r2SCAN+rVV10//rev-vdW-DF2 gives the reaction Co(tmeda)Cl2* → Co(tmeda)Cl* + Cl* on Si-terminated CoSi2(111) (tmeda: tetramethylethylenediamine) (remark: the same calculation in rev-vdW-DF2 missed its lab check) an activation barrier from the adsorbed reactant of 0.07 eV and an energy of the transition state relative to the gas-phase reactant of -2.23 eV.
r2SCAN+rVV10//rev-vdW-DF2 gives the surface reaction SiH<sub>4</sub>* → SiH<sub>3</sub>* + H* over Ir(211) in the presence of 1.6 adsorbed acac groups per nm² (1.82 nm² cell, acac: acetylacetonate) (remark: the same calculation in rev-vdW-DF2 missed its lab check on clean surfaces' barriers; the layer rearranges into a lower form than its reference; it may split as it lands; the layer has a lower arrangement that the search missed; counts from the reactant's rearranged layer; the search may have missed a lower arrangement of the layer; the saddle is mainly another motion than the bond's breaking; further bonds break past the saddle) an activation barrier from the adsorbed reactant of 0.33 eV.
optB88-vdW//rev-vdW-DF2 predicts that the reaction Si(CH3)(N(C(CH3)(NCH3))(CH3))* → SiN(C(CH3)(NCH3))(CH3)* + CH3* on Ni(111) (remark: the same calculation in rev-vdW-DF2 missed its lab check) has an activation barrier from the adsorbed reactant of 1.13 eV.
rev-vdW-DF2 gives the reaction Ru(Me-amd)2(CO)2* → Ru(Me-amd)2(CO)* + CO* on Ru(10-15) precovered with 11.8 H per nm² (1.69 nm² cell, Me-amd: N,N'-dimethylacetamidinate) (remark: this method missed its lab check on clean surfaces' barriers; an adsorbed state may be short-lived; DFT didn't follow the whole path) an activation barrier from the adsorbed reactant of 0.45 eV.
r2SCAN+rVV10//rev-vdW-DF2 gives the reaction cyclo[CCHCHCHCH]* → cyclo[CCCHCHCH]* + H* on Si-terminated PtSi(011) (axes b < a < c) precovered with 12.7 Pt per nm² (surface cell area 1.58 nm²) (remark: the same calculation in rev-vdW-DF2 missed its lab check on clean surfaces' barriers; the surface itself rearranges; the layer rearranges into a lower form than its reference; an adsorbed state may be short-lived; the layer has a lower arrangement that the search missed; counts from the reactant's rearranged layer; the top may be too high, as its layer is in a higher form than the reactant's; the layer is metastable) an activation barrier from the adsorbed reactant of 0.94 eV.
optB88-vdW//rev-vdW-DF2 predicts that the reaction Cu(Me-amd)* → Cu(CH3NC(CH3)NCH2)* + H* on Al/Cu-terminated η2-CuAl(001) (axes b < c < a) (Me-amd: N,N'-dimethylacetamidinate) (remark: the same calculation in rev-vdW-DF2 missed its lab check; the barrier may be too low, as DFT didn't follow the whole path) has an activation barrier from the adsorbed reactant of 1.48 eV and an energy of the transition state relative to the gas-phase reactant of -3.12 eV.
rev-vdW-DF2 gives dissociation of adsorbed C<sub>2</sub>H<sub>6</sub> into C<sub>2</sub>H<sub>5</sub>* and H* on Si-terminated Mo<sub>5</sub>Si<sub>3</sub>(110) (remark: this method missed its lab check; the barrier may be too low, as DFT didn't follow the whole path) an activation barrier from the adsorbed reactant of 0.99 eV and an energy of the transition state relative to the gas-phase reactant of 0.75 eV.
rev-vdW-DF2 gives the reaction MoI* → Mo* + I* on Mo/Si-terminated tetragonal MoSi2(110) (remark: this method missed its lab check) an activation barrier from the adsorbed reactant of 0.71 eV.
RPBE//rev-vdW-DF2 predicts that the dissociation of adsorbed Al(N(CH<sub>3</sub>)<sub>2</sub>)3Br into adsorbed Al(N(CH<sub>3</sub>)<sub>2</sub>)2Br and adsorbed N(CH<sub>3</sub>)<sub>2</sub> on Al-terminated D0₂₃-ZrAl<sub>3</sub>(110) has an activation barrier from the adsorbed reactant of 0.34 eV.
rev-vdW-DF2 predicts that the splitting of surface-bound Ta(CH<sub>3</sub>)<sub>2</sub>(NH<sub>2</sub>)Cl<sub>2</sub> into surface-bound Ta(CH<sub>3</sub>)<sub>2</sub>Cl<sub>2</sub> and NH<sub>2</sub> on the nitrogen-terminated (10-11) face of the epsilon phase of TaN (remark: this method missed its lab check; a bond is so stretched that an adsorbate may be little more than its pieces) has an activation barrier from the adsorbed reactant of 0.31 eV.
rev-vdW-DF2 predicts that bond scission in SiH<sub>3</sub>OCH<sub>3</sub>* yielding SiH<sub>2</sub>OCH<sub>3</sub>* + H* on Si-terminated HfSi(210) (axes chosen so that b < c < a) (remark: this method missed its lab check) has an activation barrier from the adsorbed reactant of 0.15 eV and an energy of the transition state relative to the gas-phase reactant of -1.53 eV.
rev-vdW-DF2 gives the reaction Ti(N(CH3)2)3(Cp)* → Ti(CH3NCH2)(N(CH3)2)2(Cp)* + H* on Si-terminated C54-TiSi2(111) precovered with 17.6 Ti per nm² (surface cell area 1.82 nm²) (remark: this method missed its lab check on clean surfaces' barriers; the program warned about an electronic state; an adsorbed state may be short-lived) an activation barrier from the adsorbed reactant of 0.31 eV.
optB88-vdW//rev-vdW-DF2 gives RhCl(CO)<sub>2</sub>* → RhCl(CO)* + CO* on Rh(211) precovered with 5.6 Cl atoms/nm² (surface cell area 1.07 nm²) (remark: the same calculation in rev-vdW-DF2 missed its lab check on clean surfaces' barriers; the layer rearranges into a higher form than its reference, and a lower one may exist) an activation barrier from the adsorbed reactant of 0.45 eV and an energy of the transition state less that on the clean surface, both relative to the gas of 1.66 eV.
rev-vdW-DF2 predicts that the reaction Mo(PhMe)2* → Mo(PhMe)* + PhMe* on Mo(110) precovered with 9.1 NH per nm² (surface cell area 1.75 nm²) (remark: this method missed its lab check on clean surfaces' barriers; the layer has a lower arrangement that the search missed; the path may rise further; only an estimate, as no saddle converged) has an activation barrier from the adsorbed reactant of 0.68 eV.
optB88-vdW//rev-vdW-DF2 predicts that the surface reaction (CH<sub>3</sub>)<sub>3</sub>CNH<sub>2</sub>(a) → (CH<sub>3</sub>)<sub>3</sub>CNH(a) + H(a) on the Al termination of Al<sub>3</sub>Ta(110) in the presence of 17.2 preadsorbed Al atoms per nm² (surface cell area 1.4 nm²) (remark: the same calculation in rev-vdW-DF2 missed its lab check on clean surfaces' barriers) has an activation barrier from the adsorbed reactant of 1.14 eV, a reverse activation barrier from the separately adsorbed products of 1.57 eV, an energy of the transition state relative to the gas-phase reactant of 0.07 eV and an energy of the transition state less that on the clean surface, both relative to the gas of 0.10 eV.
rev-vdW-DF2 predicts that dissociation of adsorbed C<sub>2</sub>H<sub>5</sub> into C<sub>2</sub>H<sub>4</sub>* and H* on Al-terminated Ni<sub>2</sub>Al<sub>3</sub>(10-11) (remark: this method missed its lab check) has an activation barrier from the adsorbed reactant of 1.25 eV.